With r²SCAN+rVV10, we obtain for Mo2IrO6 (P-3m1) (remark: not the ground state) a magnetic moment of 0.4 μB per atom. With DFT-PBEsol, we obtain for cubic InVF$_6$ (Fm$\bar{3}$m) a magnetic moment of 0.2 μB per atom. With DFT-HSE06, we obtain for monoclinic Ca$_2$CuF$_8$ (C2/m) a magnetic moment of 0.1 μB per atom. Calculations on tetragonal RaCr$_2$Bi$_2$ (I4/mmm) (at 0.5 GPa) with DFT-PBEsol yield a magnetic moment of 0.0 μB per atom.